Computed values

wurtzite AlN, 180° domain wall, (10$\bar{1}$0) wall plane, the zigzag inversion boundary IDB*, at -1% biaxial strain across the polar axis
functional: HSE06 on r²SCAN+rVV10 geometries
remark: not checked against measurements; small changes of the gap are unreliable
computed band gap E$_{g}$ (of a single domain, on the supercell's k-mesh): 5.8 eV
computed band gap E$_{g}$ (with the walls, on the supercell's k-mesh): 5.7 eV
VBM shift relative to a single domain: 0.09 eV
conduction band minimum relative to that of a single domain: -0.03 eV

planar-constrained hexagonal h-AlN with 33.3% of the cations replaced by Zn and 16.7% by Ta, stress-free, one quasi-random Al24Zn16Ta8N48 cell
functional: DFT-LDA
remark: the same calculation in HSE06 missed its lab check
computed band gap E$_{g}$ (counting any defect levels): 1.1 eV

planar-constrained hexagonal h-AlN with 4.17% of the cations replaced by Zn and 4.17% by Ti, stress-free, one quasi-random Al44Zn2Ti2N48 cell
functional: DFT (r2SCAN)
remark: the same calculation in HSE06 missed its lab check
computed band gap E$_{g}$ (counting any defect levels): 2.1 eV

polar orthorhombic (Pca21) HfO2, (101) film at +2% biaxial strain, uniform polarization reversal with oxygen crossing the cation planes, through Pbcm
functional: HSE06 on r²SCAN+rVV10 geometries
computed band gap E$_{g}$ (at the transition state): 5.7 eV